Computed values

PdPt₂AsTe [P2₁/m], on the lattice of PdNi2AsTe
functional: r2SCAN
average DOS within approximately ±0.2 eV of the Fermi level: 0.534 states/eV per atom